formula  system  functional  remark  initial-state oxygen 1s core-electron binding energy minus its mean value in the film without defects [eV]  initial-state O 1s core-level binding energy shift relative to the same atom in the defect-free structure [eV]
amorphous mixed oxide of indium, gallium and zinc in the atomic proportions 2:1:3  O atom (bonded to 1 In, 1 Ga and 1 Zn; 3.53 Å from the defect) at an O vacancy (charge +2; the missing O was bonded to 3 In and 1 Zn; nearest metals In at 2.1 Å, In at 2.4 Å, In at 2.7 Å, Zn at 2.8 Å and Zn at 3.4 Å)  DFT-r2SCAN  not checked against measurements; a learned potential made the glass; includes a lasting rearrangement of the glass; without the cell's charged background, about 0.2 eV higher per unit of positive charge; with the core hole its sign may differ  -0.19  -0.06
amorphous Ga-Zn-O with Ga:Zn = 5:1  O atom (bonded to 3 Ga; 3.41 Å from the defect) at an O vacancy (charge 0; the missing O was bonded to 3 Ga; nearest metals Ga at 1.5 Å, Ga at 1.7 Å, Ga at 2.4 Å, Ga at 3.1 Å and Ga at 3.4 Å)  DFT-r2SCAN  not checked against measurements; a learned potential made the glass; with the core hole its sign may differ  0.09  -0.08